First-principles data

DFT (r2SCAN) predicts that GdNiSb2(001) surface (P4/nmm, no. 129) (terminated by a half-occupied layer of Sb, with Gd beneath) has a workfunction of 4.73 eV.